[PET-OMat-S (machine-learned potential)] In3GaAl4 (space group Pm): Hill-averaged shear modulus G_H = 8.20 GPa, Young's modulus (Voigt–Reuss–Hill average) = 23.26 GPa, maximum phonon frequency at Γ (simulation cell) = 256.6 1/cm
[DFT-PBEsol] trigonal Sn2GeSeTe2 (space group P3m1, #156): Hill-averaged shear modulus G_H = 27.16 GPa, Young's modulus (Voigt–Reuss–Hill average) = 67.46 GPa, elastic stiffness coefficient c11 = 89.37 GPa, elastic stiffness coefficient c12 = 22.02 GPa, elastic stiffness coefficient c13 = 30.06 GPa
[PET-OMAD-S (machine-learned potential)] ScSiGeNbTe8 (space group Cm): Hill-averaged shear modulus G_H = 18.77 GPa, Young's modulus (Voigt–Reuss–Hill average) = 46.78 GPa, maximum phonon frequency at Γ (simulation cell) = 323.9 1/cm, mixing enthalpy with respect to Cm ScGe2NbTe8 and Cm ScSi2NbTe8 = 7.957 meV per atom, ν_VRH = 0.246, longitudinal wave velocity of the polycrystalline aggregate = 2.951 km s⁻¹
[SevenNet-0 (machine-learned potential)] Hf2CN (space group P4/mmm): Hill-averaged shear modulus G_H = 129.8 GPa, Young's modulus (Voigt–Reuss–Hill average) = 333.0 GPa, mixing enthalpy with respect to Fm-3m HfC and Fm-3m HfN = -58.03 meV per atom, ν_VRH = 0.283, longitudinal wave velocity of the polycrystalline aggregate = 5.712 km s⁻¹, transverse sound velocity v_t of the polycrystalline aggregate = 3.143 km s⁻¹
[MACE-MPA-0 (machine-learned potential)] Ga4Al2P3Sb2As (space group Cm): Hill-averaged shear modulus G_H = 35.41 GPa, Young's modulus (Voigt–Reuss–Hill average) = 90.88 GPa, maximum phonon frequency at Γ (simulation cell) = 393.9 1/cm, mixing enthalpy with respect to Cm Ga4Al2P3As3 and Cm Ga4Al2P3Sb3 = 0.973 meV per atom, ν_VRH = 0.283, Vickers hardness (empirical model) = 5.346 GPa
[PET-MAD-S 1.6 (machine-learned potential)] monoclinic Ti2Ta2NbVSi12 (space group C2, #5): Hill-averaged shear modulus G_H = 135.6 GPa, Young's modulus (Voigt–Reuss–Hill average) = 314.7 GPa, maximum phonon frequency at Γ (simulation cell) = 397.3 1/cm, mixing enthalpy with respect to P2 TiTaVSi6 and P2 TiTaNbSi6 = 2.545 meV per atom, ν_VRH = 0.161, longitudinal wave velocity of the polycrystalline aggregate = 7.327 km s⁻¹
[SevenNet-0 (machine-learned potential)] Si3Ge2Sn (space group P3m1): Hill-averaged shear modulus G_H = 23.91 GPa, Young's modulus (Voigt–Reuss–Hill average) = 63.54 GPa, elastic stiffness coefficient c11 = 94.66 GPa, elastic stiffness coefficient c12 = 46.15 GPa, elastic stiffness coefficient c13 = 43.89 GPa, elastic stiffness coefficient c33 = 98.62 GPa
[Stillinger-Weber (force field)] rhombohedral CdHgSeTe (space group R3m, #160): Hill-averaged shear modulus G_H = 19.51 GPa, Young's modulus (Voigt–Reuss–Hill average) = 51.37 GPa, ν_VRH = 0.317, longitudinal wave velocity of the polycrystalline aggregate = 3.226 km s⁻¹, transverse sound velocity v_t of the polycrystalline aggregate = 1.672 km s⁻¹, elastic-constant Debye temperature T_D = 177.5 K
[PET-OMat-S (machine-learned potential)] orthorhombic Hf4Tl2Sn (space group Cmmm, #65): Hill-averaged shear modulus G_H = 57.57 GPa, Young's modulus (Voigt–Reuss–Hill average) = 145.4 GPa, maximum phonon frequency at Γ (simulation cell) = 224.8 1/cm, mixing enthalpy with respect to P6/mmm Hf4Tl3 and P6/mmm Hf4Sn3 = -9.883 meV per atom
[PET-OMat-S (machine-learned potential)] rhombohedral CsK3Cl4 (space group R-3m, #166): Hill-averaged shear modulus G_H = 8.14 GPa, Young's modulus (Voigt–Reuss–Hill average) = 20.61 GPa, elastic stiffness coefficient c11 = 24.33 GPa, elastic stiffness coefficient c12 = 8.16 GPa, elastic stiffness coefficient c13 = 11.03 GPa, elastic stiffness coefficient c33 = 23.58 GPa
[PET-MAD-S 1.6 (machine-learned potential)] AlIn2GaAs2Sb2 (space group Pmm2): Hill-averaged shear modulus G_H = 27.22 GPa, Young's modulus (Voigt–Reuss–Hill average) = 69.60 GPa, maximum phonon frequency at Γ (simulation cell) = 324.1 1/cm, mixing enthalpy with respect to Pmm2 In3GaAs2Sb2 and Pmm2 Al3GaAs2Sb2 = 6.737 meV per atom, ν_VRH = 0.279, Vickers hardness (empirical model) = 4.110 GPa
[DFT-PBEsol] zinc telluride (ZnTe): Hill-averaged shear modulus G_H = 24.16 GPa, Young's modulus (Voigt–Reuss–Hill average) = 62.68 GPa, elastic stiffness coefficient c11 = 72.45 GPa, elastic stiffness coefficient c12 = 40.99 GPa, elastic stiffness coefficient c44 = 32.22 GPa, ν_VRH = 0.297 [measured: shear modulus 23.5 GPa, Young's modulus 61.1 GPa, C11 72.2 GPa (cubic), C12 40.8 GPa (zincblende, 298 K), C44 31.2 GPa (300 K), Poisson's ratio 0.31]